PBE predicts that MnPtNiGe (space group F-43m) has a net moment of 1.00 μB per atom.
r2SCAN gives orthorhombic Fe2PtNi (space group #47) (uniaxial [010] strain of +2.4%) a net moment of 1.73 μB per atom.